orthorhombic Co$_{6}$OF$_{11}$ [Amm2] / r²SCAN / computed band gap on the k-point mesh, which may exceed the true gap (0 if below 0.1 eV): 0.58 eV
CoZnV2O7 [C2] / PBE+U / computed band gap on the k-point mesh, which may exceed the true gap (0 if below 0.1 eV): 2.11 eV
monoclinic Fe$_{2}$CoAs$_{3}$ [Pm] / GGA-PBE / computed band gap on the k-point mesh, which may exceed the true gap (0 if below 0.1 eV): 0.00 eV
Nb9Fe4Ge [I4/mcm] / GGA-PBE / computed band gap on the k-point mesh, which may exceed the true gap (0 if below 0.1 eV): 0.00 eV
trigonal GdBGeO$_{5}$ [P3$_{1}$] / PBE+U / computed band gap on the k-point mesh, which may exceed the true gap (0 if below 0.1 eV): 3.83 eV
orthorhombic Rb$_{2}$Fe$_{6}$O$_{7}$ [Pnnm] / r²SCAN / computed band gap on the k-point mesh, which may exceed the true gap (0 if below 0.1 eV): 0.63 eV
Er12V2In3 [I4/mmm] / GGA-PBE (remark: 4f levels left out) / computed band gap on the k-point mesh, which may exceed the true gap (0 if below 0.1 eV): 0.00 eV
hexagonal CsNiF3 [P63/mmc] / PBE+U / computed band gap on the k-point mesh, which may exceed the true gap (0 if below 0.1 eV): 5.62 eV
orthorhombic Li$_{2}$Mn$_{3}$VO$_{8}$ [Cmc2$_{1}$] / PBE+U / computed band gap on the k-point mesh, which may exceed the true gap (0 if below 0.1 eV): 0.57 eV
tetragonal K$_{2}$NaMn$_{2}$F$_{7}$ [I4/mmm] / r²SCAN / computed band gap on the k-point mesh, which may exceed the true gap (0 if below 0.1 eV): 2.80 eV
MgMn4O9 [P4/n] / PBE+U / computed band gap on the k-point mesh, which may exceed the true gap (0 if below 0.1 eV): 0.00 eV
orthorhombic LaBiV$_{2}$O$_{7}$ [Imma] / PBE+U / computed band gap on the k-point mesh, which may exceed the true gap (0 if below 0.1 eV): 0.63 eV